Bi2 Sb4 Se9 [P1̄]
functional: TM
remark: doubtful: it includes the strain energy of another functional's geometry
energy of mixing ΔE_mix (reference states: Bi₂Se₃ and Sb₂Se₃, both in space group R3̄m): -1.108 meV atom⁻¹